First-principles data

bare Cu(111) surface, reaction [C4H9S]* + HfI4 → I* + [C4H9S]HfI3 at a full inhibitor layer of butanethiol (bound by BuSH → C4H9S* + ½ H2; 6.1 per nm²), less one molecule per cell,, 1.48 nm² cell, gas at 10 Pa; transition-state theory on rev-vdW-DF2//r2SCAN+rVV10 (remark: not checked against measurements; from a constrained structure, not a true saddle; the separated products may be too high; with estimated vibrations); log10 of the net rate per site in s⁻¹, ignoring competing reactions (150 °C) -14.8; log10 of the net rate per site in s⁻¹, ignoring competing reactions (250 °C) -12.1; log10 of the net rate per site in s⁻¹, ignoring competing reactions (350 °C) -10.2
extra H atom at an interstitial site near the amorphous HfO2/amorphous InGaZn4O7 interface, 4.7 Å into the amorphous HfO2 from interface 1, bonded to 1 O at charge +1, bonded to 3 Hf at charge -1; HISS (remark: one site in one model; the same calculation in HSE06 missed its lab check); effective correlation energy U (charge 0) -5.84 eV
amorphous oxide of In and Zn in the atomic ratio 1:1, In atom (neighbours O at 2.09, 2.19, 2.21, 2.28, 2.29 and 2.30 Å; nearest metal In at 3.22 Å; 4.86 Å from the defect) at an O vacancy (charge +1; the missing O was bonded to 4 In; nearest metals In at 2.1 Å, In at 2.3 Å, In at 2.4 Å, In at 2.4 Å and Zn at 3.3 Å); HSE06 on r2SCAN geometries (remark: a learned potential made the glass; it may ionize in a larger cell; this form is never the stable one in HSE06); net s spin on the atom (in its PAW sphere) 0.005 electrons; net p spin on the atom (in its PAW sphere) 0.002 electrons; net d spin on the atom (in its PAW sphere) 0.001 electrons
CCHCH(O)CCC(a) → CCCCHO(a) + CHC(a) on the molybdenum (110) surface; optB88-vdW//rev-vdW-DF2 (remark: the same calculation in rev-vdW-DF2 missed its lab check); activation barrier from the adsorbed reactant 0.41 eV
BCl2 adsorbed on Rh(211); rev-vdW-DF2 (remark: this method missed its lab check; some starts fell apart, so it may be short-lived); formation energy (against HCl(g), BH3(g) and H2(g)) -3.54 eV
amorphous Al2O3 with 7.2 OH per nm², HfCl4 adsorbed on a full inhibitor layer of ethanol (bound by EtOH + OH* → C2H5O* + H2O; 5.4 per nm²), 1.11 nm² cell; transition-state theory on rev-vdW-DF2//r2SCAN+rVV10 (remark: not checked against measurements; one patch of a glass that a learned potential made; the slab has a lower form; with estimated vibrations); Arrhenius activation energy of molecular desorption (250 °C) 0.59 eV; log10 of the rate constant of molecular desorption in s⁻¹ (150 °C) 9.9; log10 of the rate constant of molecular desorption in s⁻¹ (250 °C) 11.3; log10 of the rate constant of molecular desorption in s⁻¹ (350 °C) 12.2
first transition state in the aqueous cleavage of the Si-N bond of Si(NH2)2-NH in the ring Si(NH2)2NH(SiH2NH)3 (a cluster model of silicon nitride) by HF, 3 further explicit waters, etchant at 1 mol/L, associative path; at this point: Si-F forms; B3LYP-D4/C-PCM; Si-N distance (bond to the leaving group) 1.711 Å; magnitude of the imaginary frequency 136 cm-1; Si-F distance (forming bond) 2.302 Å; angle between the forming bond and the bond to the leaving group 80 degrees
the reaction CH2CHC* → CHCHC* + H* on Si-terminated C54-TiSi2(111); r2SCAN+rVV10//rev-vdW-DF2 (remark: the same calculation in rev-vdW-DF2 missed its lab check); activation barrier from the adsorbed reactant 0.94 eV
gas-phase reaction In(NEt2)3 → InH(NEt2)2 + EtN=CHMe; CCSD(T)//PBE0-D3(BJ) (remark: not checked against measurements); reaction enthalpy at 298 K 76.6 kJ/mol
CH4 adsorbed on Al/Ni-terminated NiAl(110); rev-vdW-DF2 (remark: this method missed its lab check on binding energies); harmonic free energy of adsorption at 10 Pa (200 °C) 0.69 eV; harmonic free energy of adsorption at 10 Pa (300 °C) 0.85 eV; harmonic free energy of adsorption at 10 Pa (400 °C) 1.00 eV
a-InGaZnO4 containing one excess H2O as molecular water or two hydroxyls, at a site beside a void where it rests at charge 0 as two hydroxyls, with O bonded to Zn at 2.09 Å, In at 2.16 Å, In at 2.56 Å, and O bonded to In at 2.16 Å, In at 2.18 Å, Fermi level at the conduction band minimum, against water vapour; DFT-r2SCAN (remark: a learned potential made the glass; not checked against measurements, and a related check on crystals missed; without dispersion; one site in one model); formation energy (charge 0) -1.07 eV
Ti [P6_3/mmc], close-packed steps (A and B in turn) on the (0001) surface, unreconstructed, one layer high, from the vicinal (01-14) surface with terraces 5.0 Å wide, mean of two alternating steps; DFT-PBEsol (remark: the same calculation in r2SCAN+rVV10 missed its lab check); step formation energy per period 273 meV; step formation energy per length 94.0 meV/Å
Ga dangling bond back-bonded to three N atoms near the interface of SiO2 on the polar faces of Al0.25Ga0.75N, 0.6 Å into the Al0.25Ga0.75N from interface 1, the metal face, (0001), of Al0.25Ga0.75N against SiO2, total charge 0, reaction: among the atoms of Ga• + HF, a step that breaks O-H and forms O-H; DFT-HSE06 (remark: one path at one site in one model; a more direct path may be much lower; the reactants have a lower arrangement; not checked against measurements); forward barrier 1.21 eV
α-Si3N4, silicon-site magnesium, on the 6c site with 4 N neighbours at a mean 1.73 Å, with the pure elements as reservoirs; rev-vdW-DF2 with HSE06 band edges (remark: not checked against measurements); formation energy with Fermi level in mid gap 1.70 eV; most stable charge with Fermi level in mid gap -2 e
ion-pair production in the gas phase (e + CHCl2Br → CHClBr⁺ + Cl⁻ + e); r2SCAN-D4//ωB97X-D3(BJ) (remark: not checked against measurements); thermochemical threshold energy at 0 K 7.65 eV
C [Fd-3m], vacancy of C, net spin 0 μB at charge +2 and 1 μB at charge +1; DD-r2SCAN + one-dimensional multiphonon theory with HSE06 coupling (remark: such values missed their lab check badly, and real capture can be far faster); direct multiphonon capture cross-section at 300 K (hole capture at charge +1) 3.1e-19 cm²